DFT results

the first intermediate in the aqueous cleavage of the Si-Si bond of Si(SiH3)2(OH)-SiH3 (a cluster model of silicon) by OH⁻, 4 further explicit waters, etchant at 1 mol/L, associative path; at this point: adduct; B3LYP-D4/C-PCM; Si(central)–Si(leaving) bond length 2.355 Å
first intermediate in the aqueous cleavage of the Si-Si bond of Si(OH)3-SiF3 (a cluster model of silicon) by water, 3 further explicit waters, in pure water, associative path; at this point: adduct; B3LYP-D4/C-PCM; Si(central)–Si(leaving) bond length 2.381 Å
the second transition state in the aqueous cleavage of the Si-Si bond of Si(SiH3)F2-SiH3 (a cluster model of silicon) by F⁻, 6 further explicit waters, etchant at 1 mol/L, associative path; at this point: Si-Si breaks; B3LYP-D4/C-PCM; Si(central)–Si(leaving) bond length 3.488 Å; magnitude of the imaginary wavenumber 59 cm^-1
the second transition state in the aqueous cleavage of the Si-Si bond of Si(SiH3)F2-SiH3 (a cluster model of silicon) by HF2⁻, 4 further explicit waters, etchant at 1 mol/L, associative path; at this point: Si-F forms and H transfer; B3LYP-D4/C-PCM; Si(central)–Si(leaving) bond length 2.377 Å; magnitude of the imaginary wavenumber 198 cm^-1; length of the forming Si–F bond 2.295 Å; angle between the incoming and leaving groups at the reaction center 178 deg